Calculated properties

crystal	symmetry	theory	bulk modulus K [GPa]
VAl4	I4/m	PET-OMat-S (machine-learned potential)	97